2H-aluminum nitride, substitutional oxygen impurity at the nitrogen site by r2SCAN → metastable (+1/0) level relative to the valence band maximum 4.69 eV, metastable (0/−1) level relative to the valence band maximum 4.53 eV